Computed values

PBEsol run on TaNb2Au6 (space group R-3m), pressure: 6 GPa finished: density of states within about 0.2 eV of the Fermi energy = 0.285 states/eV per atom
PBEsol run on W2RuPt (space group Cmmm) finished: density of states within about 0.2 eV of the Fermi energy = 0.569 states/eV per atom, Fermi velocity averaged over the Fermi surface = 5.428 10⁵ m/s, GH = 169.2 GPa, Young's modulus (Voigt–Reuss–Hill average) = 433.7 GPa, direction-averaged ωp = 6.589 eV, ⟨ρλ⟩ (orientational average) = 8.450 10⁻¹⁶ Ω m²
HISS run on AgCu2 (space group I4/mcm) finished: density of states within about 0.2 eV of the Fermi energy = 0.213 states/eV per atom
rSCAN run on Ta6AlSn (space group Pm-3) finished: density of states within about 0.2 eV of the Fermi energy = 1.264 states/eV per atom
PBEsol run on Ti5Ru (space group P4/mmm) finished: density of states within about 0.2 eV of the Fermi energy = 1.374 states/eV per atom, GH = 60.89 GPa, Young's modulus (Voigt–Reuss–Hill average) = 159.3 GPa, c11 = 256.5 GPa, c12 = 78.87 GPa, c13 = 106.1 GPa
LDA run on HgBe3S2Te2 (space group P3m1) (remark: doubtful: it relaxed to a cell whose proportions differ from the given one's by over 8%) finished: density of states within about 0.2 eV of the Fermi energy = 0.241 states/eV per atom
r2SCAN+SOC run on PtPd2Al (space group P4/mmm) finished: density of states within about 0.2 eV of the Fermi energy = 0.731 states/eV per atom, Fermi velocity averaged over the Fermi surface = 3.654 10⁵ m/s
r2SCAN+D3(BJ)-ATM run on ZrTe2S (space group P2_1/m) finished: density of states within about 0.2 eV of the Fermi energy = 0.152 states/eV per atom
vdW-DF3-opt2 run on TiTaSb (space group I4/mmm) finished: density of states within about 0.2 eV of the Fermi energy = 0.640 states/eV per atom
GAM run on Co4AlIn2Ge (space group Pmmm), ε_biax = +4.5% in the (001) plane finished: density of states within about 0.2 eV of the Fermi energy = 0.916 states/eV per atom, spin polarization around the Fermi energy = -46.48 %, max. atomic spin moment ms = 0.903 μB, strain energy = 45.10 meV atom⁻¹, mean biaxial stress (tension positive) = 10.53 GPa
WC run on Ag6InSn (space group Fm-3m) finished: density of states within about 0.2 eV of the Fermi energy = 0.308 states/eV per atom
PBEsol run on TaCo2Ni (space group P4/mmm) finished: density of states within about 0.2 eV of the Fermi energy = 0.632 states/eV per atom, Fermi velocity averaged over the Fermi surface = 2.390 10⁵ m/s, spin polarization around the Fermi energy = -51.57 %, GH = 140.0 GPa, Young's modulus (Voigt–Reuss–Hill average) = 356.3 GPa, c11 = 403.9 GPa
PBEsol run on RhCu2Ga (space group P4/mmm), +2% uniaxial strain along [110] finished: density of states within about 0.2 eV of the Fermi energy = 0.242 states/eV per atom, Fermi velocity averaged over the Fermi surface = 6.371 10⁵ m/s, strain energy = 3.798 meV atom⁻¹, uniaxial stress (+ tensile, − compressive) = 4.630 GPa
r2SCAN+SOC run on TiPd6In (space group P4/mmm) finished: density of states within about 0.2 eV of the Fermi energy = 0.400 states/eV per atom
WC run on CsCl-type RuSi (space group Pm-3m), -3.6% strain along [111], no Poisson relaxation finished: density of states within about 0.2 eV of the Fermi energy = 0.095 states/eV per atom
HSE06 run on ordered In1.5Al0.5AsBi (space group P3m1), lattice parameters set to In3AlAs2Sb2 values finished: density of states within about 0.2 eV of the Fermi energy = 0.043 states/eV per atom
optB88-vdW run on Hf2Zr2CN (space group Cmmm) finished: density of states within about 0.2 eV of the Fermi energy = 0.553 states/eV per atom
HSE03 run on Hf2AlC MAX phase (space group P63/mmc) finished: density of states within about 0.2 eV of the Fermi energy = 0.244 states/eV per atom
PBEsol run on RuIr2Ag (space group P3m1) finished: density of states within about 0.2 eV of the Fermi energy = 1.142 states/eV per atom, Fermi velocity averaged over the Fermi surface = 3.469 10⁵ m/s, GH = 98.59 GPa, Young's modulus (Voigt–Reuss–Hill average) = 263.5 GPa, c11 = 482.9 GPa, c12 = 195.2 GPa
HSE06 run on IrPt (space group P4/nmm) finished: density of states within about 0.2 eV of the Fermi energy = 0.690 states/eV per atom, Fermi velocity averaged over the Fermi surface = 7.198 10⁵ m/s
HSE06 run on NbRuRhAl (space group P4mm) finished: density of states within about 0.2 eV of the Fermi energy = 0.451 states/eV per atom, Fermi velocity averaged over the Fermi surface = 5.240 10⁵ m/s
r²SCAN run on rutile VO2, -1% [110] uniaxial strain finished: density of states within about 0.2 eV of the Fermi energy = 0.454 states/eV per atom, spin polarization around the Fermi energy = 100 %, max. atomic spin moment ms = 0.966 μB, strain energy = 1.492 meV atom⁻¹, uniaxial stress (+ tensile, − compressive) = -4.945 GPa
OFR2 run on ZrNbV4 (space group F-43m) finished: density of states within about 0.2 eV of the Fermi energy = 1.816 states/eV per atom
HSEsol+SOC run on HfInSe (space group P4/nmm) finished: density of states within about 0.2 eV of the Fermi energy = 0.278 states/eV per atom